LiTl7Ti8W8O40F8 (Cm) | r²SCANh | E_f -2.58 eV/atom
Tl2Ni3F8 (R-3m) | r²SCAN+U | E_f -2.16 eV/atom
Sm3Au3Sb4 (I-43d) | r²SCAN+rVV10 | E_f -0.99 eV/atom
Zr4Ga2S (C2/m) | DFT-r2SCAN | E_f -0.95 eV/atom
Ag2Zn2Mo3O12 (P1) | r²SCAN+U | E_f -1.65 eV/atom
zirconium molybdate (ZrMo2O8) (C2/m) | r²SCAN+D4 | E_f -2.55 eV/atom
LiMnO(PO4) (P-1) | r²SCAN+U | E_f -2.27 eV/atom
Y4Co4Ga (C2/m) | DFT-r2SCAN | E_f -0.22 eV/atom
CsZnTl4 (Immm) | DFT-r2SCAN | E_f -0.10 eV/atom
AgCuZnGeTe4 (I-4) | DFT-HSE06 | E_f -0.28 eV/atom
CaMg2As2 (P-3m1) | r²SCAN+rVV10 | E_f -1.14 eV/atom
PbYCuS3 (Pnma) | r²SCAN+rVV10 | E_f -1.32 eV/atom